* a shorted capacitor of wurtzite Al0.86B0.14N (0001) between MoSi2(110) electrodes, 8 cation planes thick, ordered alloy with zigzag chains of the rarer cation, tetragonal MoSi2 strained to fit the film, abrupt single-domain model, at the interface that the polarization points toward: r²SCAN+rVV10 (remark: not checked against measurements; an electrode reconstructed) d(outermost film cations–first electrode plane) 2.48 Å, buckling of the first electrode layer 0.27 Å, σ_Bader (electrode half next to the interface) -4.90 e/nm², average net Bader charge of the outermost N in the film -2.35 e, maximum N–cation rumpling at the film's termination (positive for N outward) -0.06 Å
* a shorted capacitor of polar (Pca21) Hf0.5Zr0.5O2 (001) on Ti-ended TiN(111) and under Au(111), 8 cation planes thick, ordered alloy, rock-salt TiN and fcc Au strained to fit the film, abrupt single-domain model, polarization counted from cubic fluorite, polarized away from the top interface, at the interface that the polarization points away from: r²SCAN+rVV10 (remark: not checked against measurements; the film became distorted at an interface; the film reconstructed here) d(outermost film cations–first electrode plane) 3.41 Å, buckling of the first electrode layer 0.08 Å, σ_Bader (electrode half next to the interface) 1.04 e/nm², average net Bader charge of the outermost O in the film -1.23 e, maximum O–cation rumpling at the film's termination (positive for O outward) 1.23 Å
* shorted capacitor of wurtzite Al0.67Sc0.33N (0001) on Mo(110) and under Al(111), 8 cation planes thick, ordered alloy with zigzag chains of the rarer cation, bcc Mo and fcc Al strained to fit the film, abrupt single-domain model, polarized away from the top interface, at the interface that the polarization points toward: r²SCAN+rVV10 (remark: not checked against measurements; an electrode reconstructed) d(outermost film cations–first electrode plane) 2.59 Å, buckling of the first electrode layer 0.41 Å, σ_Bader (electrode half next to the interface) -3.30 e/nm², average net Bader charge of the outermost N in the film -2.21 e, maximum N–cation rumpling at the film's termination (positive for N outward) -0.33 Å
* a shorted capacitor of wurtzite Al0.67Sc0.33N (0001) between Ti-ended TiN(111) electrodes, 8 cation planes thick, ordered alloy with zigzag chains of the rarer cation, rock-salt TiN strained to fit the film, single domain, with Si in place of all the outermost cations at its top interface, polarized away from the top interface, at the interface that the polarization points toward: r²SCAN+rVV10 (remark: not checked against measurements; the electrode is strained by up to 5.6%; an interface reacted) d(outermost film cations–first electrode plane) 2.60 Å, buckling of the first electrode layer 0.21 Å, σ_Bader (electrode half next to the interface) 0.05 e/nm², average net Bader charge of the outermost N in the film -2.23 e, maximum N–cation rumpling at the film's termination (positive for N outward) -0.54 Å